Computed values

crystal	space group	method	remark	formation energy referenced to the C2/m phases of Tl5Br3I2 and In5Br3I2 [meV/atom]
Tl2In3Br3I2	C2/m	sX-LDA	doubtful: it includes the strain energy of another functional's geometry	0.899
InTl4Br3I2	C2/m	DFT-HSE06	doubtful: it includes the strain energy of another functional's geometry	0.471